Within rev-vdW-DF2, the (110) face of TiWGe2Si2 (space group No. 22) (4.1 Å film) is found to have an electron work function of 4.29 eV.